TiSn3S5Se3 (P1), neutral missing S atom (VS) (site 5 of 5), 24-atom supercell by r2SCAN+D3(BJ) -> density of states within about 0.4 eV of the Fermi level 0.127 states/eV per atom
Pt4Ni3PdGe4 (I-42m) by PET-OMat-S (machine-learned potential) -> shear modulus (Hill average) 23.06 GPa, Young's modulus (Hill average) 66.29 GPa, highest zone-centre vibration of the computed cell 290.3 cm⁻¹, energy of mixing from PtNiGe and PtPdGe in the P4/nmm structure 10.97 meV/atom, Poisson's ratio (Hill average) 0.438
ε-iron monosilicide, Rh substituting for Fe (RhFe), substituted fraction x = 1/32 by AM05 (remark: doubtful: it includes the strain energy of another functional's geometry) -> substitution energy 1.80 eV
trivanadium tetrasulfide (P63/m), Cl substituting for S (Cl_S) (4-fold site), 12.5% Cl-doped by DFT-HSE06 -> density of states within about 0.4 eV of the Fermi level 0.155 states/eV per atom
MnAlB(010) slab (C2/m), film 5.8 angstroms in thickness by DFT-r2SCAN -> surface energy 2.08 J/m2
Y6MnSn2, (10-10) film, about 14 Å thick (on the ordered crystal's own axes), with Ge for the outermost Sn by DFT-r2SCAN -> magnetic moment 0.01 μB/atom
Ni4ZnO5(001) slab (Immm), film 14.6 angstroms in thickness by DFT-HSE06 (remark: not the ground state) -> electron affinity 3.26 eV
Ba3RhC3N3 (P63/m), (0001) surface, 11.5 Å film by HISS -> electron affinity 1.64 eV
SrCaIrGaO6 (Cm) by DFT-PBEsol -> volume 11.6 Å³/atom
CsPbBiCl6(11-20) slab (P312), film 14.6 angstroms in thickness by DFT-PBEsol -> surface energy 0.15 J/m2
Hf2VIn (P4/mmm), Ti substituting for vanadium (Ti_V), substituted fraction x = 1/8 by DFT-r2SCAN -> lattice constant a 3.402 Å, lattice constant c 6.845 Å, mean distance from the doped site to its 8 nearest neighbours 2.903 Å, change in volume per atom 0.670 %
MgScPt (P31m), Au substituting for Pt (next to 6 Mg and 3 Sc), 1 in 18 by DFT-r2SCAN -> substitution energy 1.01 eV
CaPdSeO6 (P312) by SevenNet-l3i5 (machine-learned potential) -> volume 12.9 Å³/atom
Ir2Co3(110) slab (I4/mmm), film 5.6 angstroms in thickness by DFT-r2SCAN (remark: doubtful) -> work function 5.04 eV
Sc8GeAs5 (I-4), neutral Sc vacancy (site 2 of 2), 28-atom cell, from the pure elements by DFT-HSE06 (remark: doubtful: it includes the strain energy of another functional's geometry) -> formation energy 1.25 eV
Zr3Ti3Ge2P (P-62m) by DFT-PBEsol -> density of states within about 0.4 eV of the Fermi level 0.499 states/eV per atom
FeCo3Pd2(10-10) slab (P-3m1), film 6.8 angstroms in thickness by r2SCAN+rVV10 -> density of states within about 0.2 eV of the Fermi level 0.711 states/eV per atom, spin polarisation near the Fermi level -65.19 %, largest spin moment on one atom 3.014 μB
ordered ZrIrSi0.5Ge0.5 (Pmn21) by r2SCAN+rVV10 -> volume 16.3 Å³/atom
beta-molybdenum diboride, Pb substituting for Mo (PbMo), substituted fraction x = 1/8 by DFT-r2SCAN -> density of states within about 0.4 eV of the Fermi level 0.274 states/eV per atom
NbWMo2Se8 (Imm2) by GAM (remark: doubtful: the cell's symmetry or starting geometry may have kept it from a lower structure) -> density of states within about 0.4 eV of the Fermi level 0.294 states/eV per atom
fluorite protactinium dioxide(110) slab, film 7.6 angstroms in thickness by r2SCAN+SOC -> work function 2.22 eV
Cu2PSe4(101) slab (I-42m), film 4.8 angstroms in thickness by MS-B86bl -> density of states within about 0.2 eV of the Fermi level 0.629 states/eV per atom
strontium stannate (Imma), Ce substituting for Sr (CeSr), 25% Ce-doped by DFT-PBEsol (remark: doubtful: the moment doesn't fit the electron count, so bands are partly filled on this k-mesh) -> net spin moment of the cell 1.039 μB, largest spin moment on one atom 0.914 μB
Y3Rh4In7 (P-1), neutral missing Rh atom (VRh) (9-fold site), 28-atom supercell by HSE12 -> density of states within about 0.4 eV of the Fermi level 0.380 states/eV per atom
Mg2PbSnSe4 (Pmm2), neutral Sn-on-Mg antisite defect (SnMg) (site 1 of 2), 32-atom supercell, referenced to the pure elements by SOGGA11 -> formation energy 1.82 eV
Cd3Zn4S7 (Cm), neutral missing Zn atom (VZn) (site 2 of 4), 28-atom supercell, referenced to the pure elements by DFT-PBEsol (remark: doubtful: it relaxed to a cell whose proportions differ from the given one's by over 8%) -> formation energy 4.10 eV
ScRuNiSi2(100) slab (I-4m2), film 11.5 angstroms in thickness by optPBE-vdW -> density of states within about 0.2 eV of the Fermi level 0.541 states/eV per atom
La3In2Ga2 (C2/m) by DFT-PBEsol -> elastic Debye temperature 223.3 K
Nb2V3Tl (Amm2) by optB88-vdW -> calculated band gap 0.00 eV
Te2SeO7, vanadium substituting for Te in a sheet, substituted fraction x = 1/8 by mBEEF (remark: doubtful: it includes the strain energy of another functional's geometry) -> substitution energy -3.49 eV
LaNi3Zn2(110) slab (Cmcm), film 18.4 angstroms in thickness by DFT-PBEsol -> surface energy 1.43 J/m2
Bi3SeS3(010) slab (P21/m), film 3.8 angstroms in thickness by HSEsol (remark: doubtful: it includes the strain energy of another functional's geometry) -> surface energy 0.21 J/m2